tetragonal Y₄TiN₅(001) surface (I4, no. 79); r²SCAN; surface energy γ: 1.1 J m⁻²